{"formula": "clean W(110) surface", "case": "reaction Hf(NMe2)4 → C8H23HfN4* + H* (by C-H scission; Hf(NMe2)4 = tetrakis(dimethylamido)hafnium) at a full inhibitor layer of butanoic acid (bound by nPrCOOH → C4H7O* + O* + ½ H2; 4.0 per nm²), supercell area of 1.48 nm²", "xc": "r2SCAN+rVV10", "remark": "an unconfirmed saddle", "QTAIM charge of the reacting W atom at the transition state [e]": 0.79, "QTAIM charge of the reacting C atom at the transition state [e]": 0.54, "QTAIM charge of the reacting H atom at the transition state [e]": -0.29}